DFT results

Q: What does r2SCAN meta-GGA give for a defect pair of a Ga monovacancy and substitutional P on the N site (VGa–PN) in GaN (gallium nitride) (charge -3, atom: Ga with 3 N at 1.97 to 1.98 Å and 1 P at 2.23 Å, 2.2 Å from the defect)?
A: The Ga Bader charge q (ground state) is 1.33 e and the defect-induced change in the Bader charge on gallium is -0.28 e.